When the transition state in the aqueous cleavage of the Si-O bond of Si(OSiH3)(CH3)2-OSiH3 (a cluster model of a low-k organosilicate) by water (helped by H3PO4) (3 further explicit waters, etchant at 1 mol/L, direct path with no adduct; at this point: Si-O forms, Si-O breaks and 4 H transfers) is calculated with B3LYP-D4/C-PCM, the interatomic distance r(Si-O) for the bond to the departing group is 1.884 Å, the magnitude of the imaginary frequency ν‡ is 503 1/cm, the interatomic distance r(Si-O) for the developing bond is 2.020 Å and the angle between the incoming and leaving groups at the reaction center is 171 deg.